{"compound": "a-HfO2 slab with 6.7 surface OH per nm²", "system": "reaction O-H* + HfCp(OMe)3 → O-Hf(C5H5)(OMe)2* + MeOH (HfCp(OMe)3 = (cyclopentadienyl)trimethoxohafnium) at a full inhibitor layer of aniline (bound by aniline + OH* → C6H6N* + H2O; 4.2 per nm²), supercell area 1.19 nm², p_gas = 10 Pa", "method": "transition-state theory on rev-vdW-DF2//r2SCAN+rVV10", "remark": "not checked against measurements; a surface atom is drawn up, over an unknown barrier; an unconfirmed saddle; one patch of a glass that a learned potential made; with estimated vibrations", "decadic logarithm of the rate coefficient in s⁻¹ for reaction out of the adsorbed state at 250 °C": -12.9}